DFT results

MACE-MPA-0 (machine-learned potential) gives Sc2FeZn4Ge2 (I4/mmm) a lowest optical-branch frequency at the BZ center (negative for an imaginary mode) of 70.57 cm⁻¹.